Simulation summary

beta-silicon nitride, P63/m before relaxation by PBE+D2 (remark: doubtful: it includes the strain energy of another functional's geometry) -> energy relative to the P31c phase -7.38 meV atom⁻¹